triclinic Ag1 Ga1 O1 S1 in P1, P1-type order, 60% pairs of dissimilar atoms / evGW@r²SCAN (remark: doubtful: a label or description may not fit the structure that was computed) / photon energy at which the absorption coefficient reaches 10 μm⁻¹: 3.948 eV / optical reflectivity at a wavelength of 589 nm: 15.98 % / n at 589 nm: 2.332 / k (589 nm): 0.000 / n at 193 nm: 2.482 / k (193 nm): 1.046
cubic Ir7 Sn1 in Fm-3m / GFN1-xTB (tight binding) / volume per atom: 14.9 Å3/atom